Calculated properties

1. gas-phase reaction SiH3(NiPr2) → SiH2 + HNiPr2: ωB97M(2)//PBE0-D3(BJ) (remark: not checked against measurements) reaction enthalpy at 298 K 263.5 kJ/mol
2. gas-phase reaction S(NMe2)2 → SH(NMe2) + MeN=CH2: ωB97M(2)//PBE0-D3(BJ) (remark: not checked against measurements) reaction enthalpy at 298 K 60.7 kJ/mol